First-principles data

Calculations on TiRuAgPt (Pmmm) with TPSS yield a heat of formation of -0.3 eV per atom. With DFT (PBEsol), we obtain for RbLiMoO4 (I-4) a heat of formation of -2.2 eV per atom. With hybrid DFT (HSE06), we obtain for tetragonal Rb2CdO2 (I4/mmm) a heat of formation of -1.0 eV per atom. Calculations on LaRhCo2 (R-3m) with DFT (PBEsol) yield a heat of formation of -0.1 eV per atom. In the lab, Ta2Al3 (phase not stated) shows a formation enthalpy of -94.6 kJ/mol (298 K, Knudsen effusion mass spectrometry). With hybrid DFT (HSE06), we obtain for monoclinic Ta2Al3 (C2/m) a heat of formation of -0.3 eV per atom. With r2SCAN+D4, we obtain for monoclinic Mg2CdO3 (C2/c) (remark: doubtful: it includes the strain energy of another functional's geometry) a heat of formation of -2.4 eV per atom. Calculations on cubic Mg4LaY (F-43m) with DFT (r2SCAN) yield a heat of formation of -0.1 eV per atom. Calculations on TiSi2-type RuAl2 with DFT (r2SCAN) yield a heat of formation of -0.8 eV per atom. Calculations on MgZrPdAl (F-43m) with OFR2 yield a heat of formation of -0.5 eV per atom. Calculations on orthorhombic KH2I (Pmmn) with optB88-vdW yield a heat of formation of -0.9 eV per atom. Calculations on trigonal La3Ag2Al (P-3m1) with GAM (remark: doubtful: it includes the strain energy of another functional's geometry) yield a heat of formation of -0.1 eV per atom. Calculations on rhombohedral BaSrBiAsO6 (R3) with DFT (r2SCAN) yield a heat of formation of -2.1 eV per atom. With DFT-LDA, we obtain for monoclinic Y6Cr2InN3 (C2/m) (remark: not the ground state; doubtful: it includes the strain energy of another functional's geometry) a heat of formation of -0.9 eV per atom. Calculations on monoclinic KCuH2 (C2/m) with AM05 yield a heat of formation of -0.1 eV per atom. With MS-PBEl, we obtain for SrCu2 (Fd-3m) a heat of formation of 0.1 eV per atom. Calculations on trigonal Na2SrS2 (P-3m1) with PET-MAD-S 1.6 (machine-learned potential) yield a heat of formation of -1.8 eV per atom. With MACE-MPA-0 (machine-learned potential), we obtain for orthorhombic AgCu2AsSe4 (Pmn2_1) a heat of formation of -0.1 eV per atom. With DFT (PBEsol), we obtain for Pt4I5Br3 (P1) a heat of formation of -0.3 eV per atom. Calculations on orthorhombic Hf2PbGeO8 (Cmm2) with DFT (r2SCAN) yield a heat of formation of -2.5 eV per atom. Calculations on monoclinic Zr4CO3 (P2/m) with DFT-LDA (remark: doubtful: it includes the strain energy of another functional's geometry) yield a heat of formation of -2.5 eV per atom. With DFT (PBEsol), we obtain for tetragonal Sc4CS3 (I4/mmm) a heat of formation of -1.7 eV per atom. In experiments on SnO2 (tetragonal, P42/mnm), the formation enthalpy is -577.6 kJ/mol (298.15 K). Calculations on tetragonal SnO2 (I-4) with MACE-MPA-0+D3(BJ) (machine-learned potential) yield a heat of formation of -1.5 eV per atom. Calculations on tetragonal SrZn2Al2 (I4/mmm) with SevenNet-0 (machine-learned potential) yield a heat of formation of -0.3 eV per atom. With DFT (r2SCAN), we obtain for trigonal EuMn2Sb2 (P3m1) a heat of formation of -0.7 eV per atom.